{"compound": "scandium indium nitride ScInN2", "space_group": "Pmc2_1", "system": "(010) surface, 6.1 Å film", "method": "DFT-LDA", "remark": "doubtful: it includes the strain energy of another functional's geometry", "surface energy [J/m²]": 1.4}
{"compound": "(101) intermetallic Mg4Pt5Cu surface", "space_group": "P4/mmm", "system": "11.6 Å film", "method": "optB88-vdW", "remark": "doubtful: it includes the strain energy of another functional's geometry", "surface energy [J/m²]": 2.0}